DFT results

Compound, Symmetry, System, Method, Remark, Result
Cr0.5Zn0.5Pt3, Pm-3m, random alloy, r²SCAN, -, volume per atom 14.8 Å3/atom
beta-cadmium diphosphide, P4_32_12, "Se dopant on a P site (Se_P), 8b site (0.02, 0.02, 0.63)", HSE, further charges may be stable, trap level Et − Ev (+/-) 1.63 eV; trap depth Ec − Et (+/-) 0.51 eV
KPdPS4, P4_2/mnm, "(102) surface plane, a half layer of P termination above S", r²SCAN+rVV10, -, computed Eg(surface) 0.18 eV
beta-trisilicon tetranitride, -, B-B pair (B_Si–B_Si), r²SCAN, the host may rearrange around B_Si–B_Si(0), acceptor ionization energy (0/-) 0.73 eV